Computed values

Pb substituting for Ti in Ti3Al in P63/mmc (5.56% Pb) was studied in HSE, where its calculated gap between filled and empty levels equals 0.081 eV.

Ga at the Au position in tetragonal TaRuAu in I4mm, no. 107 (1 out of 9) was studied in optPBE-vdW, where its calculated gap between filled and empty levels equals 0.000 eV.

Within GGA-PBEsol, Br at the Se position (next to 3 Cd and 1 Zn) in trigonal Cd<sub>2</sub>ZnSeTe<sub>2</sub> in P3m1, no. 156 (1 out of 6) is found to have a calculated gap between filled and empty levels of 0.000 eV.

Ga at the Cd position in monoclinic K<sub>2</sub>CdAsH in P2<sub>1</sub>/m, no. 11 (1 out of 8) was studied in HSE, where its calculated gap between filled and empty levels equals 0.000 eV.

Within TM, rhombohedral In<sub>8</sub>BiAs<sub>9</sub> in R3m, no. 160 (far configuration) is found to have a calculated gap between filled and empty levels of 0.000 eV.

Within GGA-PBEsol, a neutral vacant Sn site (site 1 of 2) in orthorhombic SnGe<sub>2</sub>Si<sub>2</sub> in Imm2, no. 44 (supercell of 30 atoms) is found to have a calculated gap between filled and empty levels of 0.000 eV.

Within HSE, neutral antisite Pb on the Se sublattice in rhombohedral Pb<sub>3</sub>SnS<sub>3</sub>Se in R3m, no. 160 (supercell of 32 atoms) (remark: doubtful: the moment doesn't fit the electron count, so bands are partly filled on this k-mesh) is found to have a calculated gap between filled and empty levels of 0.000 eV, a net spin moment of the cell of 1.25 μB and a largest spin moment on one atom of 0.377 μB.

Within GGA-PBEsol, a neutral Co vacancy in Be4CoAl in F-43m (48-atom cell) (remark: doubtful: the moment doesn't fit the electron count, so bands are partly filled on this k-mesh) is found to have a calculated gap between filled and empty levels of 0.000 eV.

Within r²SCAN, a neutral vacant Sb site (site 2 of 2) in orthorhombic GaAlSb<sub>2</sub> in C222, no. 21 (supercell of 24 atoms) is found to have a calculated gap between filled and empty levels of 0.000 eV.

Pb at the Si position in HP-clinoenstatite magnesium metasilicate (doped with 12.5% lead) was studied in AK13, where its calculated gap between filled and empty levels equals 3.088 eV.

inverse perovskite Ti<sub>3</sub>InN was studied in HSE, where its calculated gap between filled and empty levels equals 0.000 eV.

Within LC-ωPBE, Br at the S position in hexagonal YTlSSe in P6<sub>3</sub>mc, no. 186 (1 out of 8) is found to have a calculated gap between filled and empty levels of 4.160 eV, a net spin moment of the cell of 1 μB and a largest spin moment on one atom of 0.139 μB.

Within HSE06+D3(BJ), Sb at the Se position in trigonal TiPt<sub>2</sub>S<sub>5</sub>Se in P3m1, no. 156 (1 out of 4) is found to have a calculated gap between filled and empty levels of 0.000 eV.

Within rVV10, F substituting for Cl (site 3 of 3) in ReCl3 in R-3m (1 in 18) is found to have a calculated gap between filled and empty levels of 0.758 eV.

Within N12-SX, a neutral Bi vacancy (site 1 of 2) in LiRuBi2O6 in R3 (30-atom cell) (remark: not the ground state) is found to have a calculated gap between filled and empty levels of 0.000 eV, a net spin moment of the cell of 5.999 μB and a largest spin moment on one atom of 1.764 μB.

Fe substituting for Sb (site 2 of 3) in SbTe in P-3m1 (1 in 24) was studied in HSE (remark: doubtful: the moment doesn't fit the electron count, so bands are partly filled on this k-mesh), where its calculated gap between filled and empty levels equals 0.000 eV, its net spin moment of the cell equals 4.5 μB and its largest spin moment on one atom equals 3.506 μB.

Within rVV10, orthorhombic zirconium pentatelluride in Cmcm, no. 63 is found to have a calculated gap between filled and empty levels of 0.000 eV.

Ag at the Bi position (site 2 of 3) in nevskite (bismuth monoselenide) (1 out of 18) was studied in HSE06+D3(BJ), where its calculated gap between filled and empty levels equals 0.000 eV.

A neutral As interstitial in trigonal Al<sub>2</sub>PAs in P3m1, no. 156 (supercell of 64 atoms) was studied in HSE, where its calculated gap between filled and empty levels equals 0.000 eV.

Within DD-r2SCANH, As at the N position (site 2 of 2) in phenacite-type germanium nitride (1 out of 24) is found to have a calculated gap between filled and empty levels of 2.399 eV.

Within MS-PBEl, neutral antisite P on the As sublattice in orthorhombic In<sub>4</sub>NPAs<sub>2</sub> in Pmm2, no. 25 (supercell of 32 atoms) is found to have a calculated gap between filled and empty levels of 0.000 eV.

Within GGA-PBEsol, Cl at the O position in tetragonal cadmium oxide in I4/mcm, no. 140 (1 out of 16) is found to have a calculated gap between filled and empty levels of 0.000 eV.

Within HSE, Nb substituting for Ni in BaNiO3 in P63mc (1 in 6) is found to have a calculated gap between filled and empty levels of 1.510 eV, a net spin moment of the cell of 1 μB and a largest spin moment on one atom of 0.885 μB.

Within GGA-PBEsol, Fe at the Zn position in stannite CZTS (1 out of 4) is found to have a calculated gap between filled and empty levels of 0.000 eV.

Fe substituting for Ga in InGaZnO4 in R3m (1 in 7) was studied in GGA-PBEsol, where its calculated gap between filled and empty levels equals 0.340 eV.

Bi at the Sb position (6-fold site) in rhombohedral Sb<sub>4</sub>Te<sub>3</sub> in R-3m, no. 166 (1 out of 28) was studied in AM05, where its calculated gap between filled and empty levels equals 0.000 eV.

Sb substituting for Te in CaAl2Te4 in I422 (1 in 16) was studied in HSE, where its calculated gap between filled and empty levels equals 0.857 eV, its net spin moment of the cell equals 1 μB and its largest spin moment on one atom equals 0.450 μB.

Within SCAN+rVV10, neutral antisite As on the Sb sublattice (site 2 of 4) in triclinic Ga<sub>7</sub>BAs<sub>4</sub>Sb<sub>4</sub> in P1, no. 1 (supercell of 32 atoms) is found to have a calculated gap between filled and empty levels of 0.000 eV.

Se substituting for As in K4Na2AsBi in P-6m2 (1 in 4) was studied in GGA-PBEsol, where its calculated gap between filled and empty levels equals 0.000 eV.

A neutral vacant Cr site (site 2 of 2) in monoclinic Cr<sub>3</sub>Mn<sub>3</sub>O<sub>8</sub> in C2/m, no. 12 (supercell of 28 atoms) was studied in r²SCAN (remark: not the ground state), where its calculated gap between filled and empty levels equals 0.000 eV.

Within HSE, Sb at the Pb position in pyrite-type lead dioxide (1 out of 8) is found to have a calculated gap between filled and empty levels of 0.000 eV.

Within r²SCAN, a neutral As-on-Ga antisite in GaAlAsSb in P-4m2 (32-atom cell) is found to have a calculated gap between filled and empty levels of 0.000 eV.